Calculations on the (101) facet of Mn-Ni-Zn compound MnNi₄Zn₃ (space group I4/mmm, #139) with r²SCAN (remark: on the MnNi2Zn side of (101), S next to Mn and Ni, H to Mn, Ni and Zn) yield an energy of H2S's fragments side by side in r2SCAN of -1.28 eV.
Calculations on the (010) surface of Sm3Pd2Ge3 (space group Cmcm) with r²SCAN (remark: on (010), S next to Sm, H to Pd) yield an energy of H2S's fragments side by side in r2SCAN of -1.51 eV.